Computed values

formula, symmetry, system, functional, remark, result
rutile (titania), -, "vanadium replacing Ti, net magnetization 1 μB (q = 0), 2 μB (q = -1)", DD-r2SCAN, "depends on the cell's size; the host also self-traps holes; such barriers missed their lab check, and real ones can be far lower", classical hole capture barrier at charge -1 from the configuration coordinate diagram 0.77 eV; Marcus barrier for hole capture in charge state -1 0.30 eV
amorphous HfO₂ (6.7 OH per nm²) after substitution of Br for OH at 1.7 per nm², -, "recoil ejection of HfBr from the surface, HfBr recoiling as a unit along the outward normal, bound to the surface by 5 Hf–O bonds, its Hf initially 2.58 Å below the uppermost atom, 1.19 nm² supercell at 0 K", HSE06 on r2SCAN geometries, not checked against measurements; a learned potential made the glass, frozen-fragment dissociation energy for loss of neutral HfBr 19.97 eV
SiO₂/Si(001) stack (structure 3), -, Si atom (bonded to 1 H at 1.47 Å and 3 Si at 2.32 to 2.33 Å; bonded to the added H; 2.1 Å into the Si from the interface) at a Si vacancy with added 4 H (charge 0; 3.4 Å into the Si from the interface) in a stack, r2SCAN ΔSCF on HSE06 geometries, atoms' shifts narrowly missed their lab check; one small model of the interface; the frozen core made Si's shifts 12% too large in test molecules, Si 2p XPS chemical shift from the mean binding energy inside the defect-free silicon -0.17 eV
Co replacing Si at the Ti-terminated TiN(111)/C54 TiSi₂(001) coincidence interface, -, "one solute atom per 1.38 nm², matched at 7:19 surface cells, rotated by 4.2°, TiN strained by -3.1% and -3.6%, with a the shortest axis and c the longest", r²SCAN, "this method missed its lab check; an idealized interface, with no sites tried inside the TiN; may depend strongly on the coverage; the host has moments that may be an artifact; the interface was relaxed in a higher electronic state; the conductor would break within itself first", "change in Griffith work of interfacial separation per solute atom (Rice-Wang, negative if embrittling), solute on the TiN fracture surface 1.46 eV; change in ideal work of separation per unit area on solute segregation, solute remaining on the TiN surface 0.17 J/m²"
tungsten monocarbide, "P-6m2, No. 187", "WC prototype, tensile loading in the [2-1-10] direction at fixed hydrostatic pressure P = 8 GPa, other stresses relaxed, stress and strain referenced to equilibrium at P", r²SCAN, -, d(W–C) of the most stretched bond at tensile strain ε = 12.5% 2.270 angstrom; d(W–C) of the most stretched bond at tensile strain ε = 15% 2.288 angstrom; d(W–C) of the most stretched bond at tensile strain ε = 17.5% 2.307 angstrom; d(W–C) of the most stretched bond at tensile strain ε = 20% 2.327 angstrom; d(W–C) of the most stretched bond at tensile strain ε = 22.5% 2.344 angstrom; d(W–C) of the most stretched bond at tensile strain ε = 25% 2.360 angstrom
ruthenium monosilicide, "Pm-3m, No. 221", "one-dimensional strain normal to (100), laterally clamped", r²SCAN, "not checked against measurements; run without spin, though a magnetic state lies lower at the highest stress; approximate; only a few wavevectors were tested", σ_true at first loss of stability (by phonon softening) 34.5 GPa; tensile engineering strain at first instability 9.2 %
bare InP(110) surface, -, "etch step CCl4(g) → CCl3 (near the surface, with no covalent bond to it) + Cl (on 1 In) (CCl4 breaking its C-Cl bond), 1.47 nm² surface cell", HSE06-D3(BJ)//r2SCAN+rVV10, not checked against measurements, "forward activation barrier starting from the adsorbed reactant 0.84 eV; transition state energy with respect to the separated reactants 0.26 eV; E_a,rev 0.16 eV; overall activation energy, taken as the largest climb from any state to a later one 0.84 eV"
the gas-phase insertion RuOF4 + SiF2 → RuO(SiF3)F3, -, -, PBE0-D3(BJ)//ωB97X-D3(BJ), "the same calculation in ωB97M-V missed its lab check on transition metals' reaction enthalpies; a species has a lower, rearranged form", 298 K reaction enthalpy -356.4 kJ/mol